Simulation summary

With MACE-MPA-0 (machine-learned potential), we obtain for CsAuMnTe2 in Cmme (remark: not the ground state) a volume of 36.4 Å³ per atom.

Calculations on LiSc$_2$AuO$_2$Te$_2$ in P$\bar{4}$m2, tetragonal with GGA-PBEsol (remark: without LO-TO splitting) yield a highest zone-center phonon frequency of 494 cm⁻¹.